formula	symmetry	theory	N(E$_{F}$) [per eV per atom]
PtMoTiZr	F$\bar{4}$3m	r2SCAN meta-GGA	0.43